When Zr$_{4}$Nb$_{4}$Bi$_{3}$Sb in Amm2 is calculated with r2SCAN (remark: doubtful: the cell and its end members may not have kept one structure), the enthalpy of mixing ΔH$_{mix}$ from the I4/mmm end members ZrNbSb and ZrNbBi is 4.833 meV atom⁻¹.